monoclinic ZrO2 in P2_1/c, pair made of a Ca-for-Zr substitution and a Ta-for-Zr substitution, charge -2, spin 1/2, about C1 symmetry, nucleus: Ca with 7 O at 2.22 to 2.43 Å, part of the defect, 3.31 Å from the atom with the most spin; PBEsol on HSE06 geometries; ⁴³Ca quadrupolar coupling constant CQ -1.54 MHz; integrated spin magnetization in the atom's Voronoi volume 0.001 electrons
β-Ga2O3 in C2/m, Ca on Ga's site next to In on Ga's site, charge +1, spin 1, on the Ga site with 6 O at a mean 2.00 Å and the Ga site with 6 O at a mean 2.00 Å, about C1 symmetry, nucleus: Ca with 6 O at 2.13 to 2.32 Å, part of the defect, 2.32 Å from the atom with the most spin; DD-PBE0 on HSE06 geometries; ⁴³Ca quadrupolar coupling constant CQ 4.56 MHz; integrated spin magnetization in the atom's Voronoi volume -0.003 electrons